Calculated properties

Ga vacancy with added 3 H near the interface of Al2O3 on As-terminated In0.5Ga0.5As(001), depth 5.4 Å in the In<sub>0.5</sub>Ga<sub>0.5</sub>As, upper As-terminated (001) face against Al<sub>2</sub>O<sub>3</sub>, interface 1 / DFT-r2SCAN (remark: one site in one model; shallow levels aren't counted) / thermodynamically stable charge state for all Fermi levels in the In<sub>0.5</sub>Ga<sub>0.5</sub>As gap 0.00 e